Simulation summary

[r2SCAN meta-GGA] rhombohedral NbAgF6 [R-3, rhombohedral]: avg. Bader vol. (Ag) = 20.4 Å3, avg. Bader vol. (Nb) = 8.5 Å3, avg. Bader vol. (F) = 16.1 Å3